Crystal  Case  Theory  Remark  Energy released on binding a free S atom, with the Fermi level at the valence-band maximum of amorphous InGaZnO4 [eV]  S binding energy with EF at midgap of a-InGaZnO4 (free-atom reference, positive = bound) [eV]
an O vacancy with added S near the interface of amorphous Al2O3 on amorphous InGaZnO4  5.1 Å into the amorphous Al2O3 from interface 1  HISS  one site in one model; a nearby site is lower; a lower state of another sort isn't counted; a lower structure may be missing; includes a wider rearrangement of the stack; not checked against measurements  6.19  2.63
O vacancy with added S near the amorphous SiO2/amorphous InGaZnO4 interface (model 2)  d_int = 3.2 Å (in a-InGaZnO4, from interface #1)  r2SCAN  one site in one model; a nearby site is lower; a lower state of another sort isn't counted; a lower structure may be missing; not checked against measurements  2.36  3.87